Calculated properties

Crystal	Space group	System	Theory	Mean atomic volume [A^3/atom]
Ti2W7	No. 164	-	r2SCAN meta-GGA	15.8
PbSi3Ge4	No. 160	(0001) in-plane biaxial strain of -1.5%	DFT (PBEsol)	23.0
NbZr3Ti2N6	P-3m1	-	DFT (PBEsol)	10.7
BaSrAgBi	No. 216	at p = 2 GPa	DFT (PBEsol)	31.5